1. SrZnSbF in #129: HSE06 hybrid DFT computed band gap 0.6 eV
2. ordered Ge0.5Si0.5C in #160, -1.2% biaxial strain in the (11-20) plane: DFT (PBEsol) length of lattice vector c 15.96 Å, crystallographic density Dx 4.579 g/cm³, average distance from each atom to its closest neighbor 1.750 Å, shortest center-to-vertex distance in the C coordination polyhedron 1.571 Å, d_max from C to its first coordination shell 1.571 Å, out-of-plane strain normal to (11-20) 0.360 %
3. Y3LuNi4Sb4 in #215: PET-OMAD-S (machine-learned potential) Hill shear modulus 55.96 GPa, VRH Young's modulus 140.9 GPa, highest zone-center phonon frequency of the computed cell 210.1 cm^-1, ΔH_mix relative to LuNiSb (F-43m) and YNiSb (F-43m) 3.105 meV/atom, VRH Poisson's ratio 0.259, longitudinal sound speed in the polycrystalline material 4.666 km/s
4. zeta′-Au5Sn, +1.6% uniaxial strain along [0001]: DFT (PBEsol) mean ε_trans -0.536 %